First-principles data

PtSc$_2$Zn(110) surface (Fm$\bar{3}$m), film thickness 9.3 Å by LDA (remark: doubtful: it includes the strain energy of another functional's geometry) => surface energy 1.5 J/m²
ordered Zr$_{0.5}$Ti$_{0.5}$N (Pmmn), V$_{\mathrm{N}}^{0}$ center (next to 4 Ti and 2 Zr), 32-atom supercell, referenced to the pure elements by SevenNet-l3i5 (machine-learned potential) => formation energy 2.8 eV
Al$_2$Ga$_2$N$_3$P (I$\bar{4}$2m) by LDA => density 4.380 g/cm³, mean distance to the nearest neighbour 1.981 Å, lattice constant a 4.679 Å, lattice constant c 18.45 Å, mean distance from P to its 4 nearest neighbours 2.218 Å, mean distance from N to its 4 nearest neighbours 1.961 Å
Al$_2$Se$_4$Zn (I$\bar{4}$), V$_{\mathrm{Al}}^{0}$ center (site 1 of 2), 35 atoms per supercell by PBE => net spin moment of the cell 0.999 μB, largest spin moment on one atom 0.275 μB
Cu$_4$Pt(10$\bar{1}$1) surface (R$\bar{3}$m), film thickness 4.5 Å by r2SCAN (remark: doubtful: the k-mesh, or the interpolation on it, may be too coarse) => density of states within about 0.2 eV of the Fermi level 0.376 states/eV per atom
ordered Mg$_{0.5}$Zn$_{0.5}$O(10$\bar{1}$0) surface (R$\bar{3}$m), film thickness 3.5 Å by PBE => mean distance to the nearest neighbour 1.987 Å, distance between the film's outermost nuclei 2.344 Å, shortest distance between two atoms 1.963 Å
MoN$_2$Ti (P$\bar{6}$m2) by PBEsol => density of states within about 0.2 eV of the Fermi level 0.577 states/eV per atom, mean Fermi velocity 2.733 10⁵ m/s
MoSSe, Cl$_{\mathrm{Se}}$ center in a sheet, 14.3% Cl doping by PBE => net spin moment of the cell 1 μB, largest spin moment on one atom 0.200 μB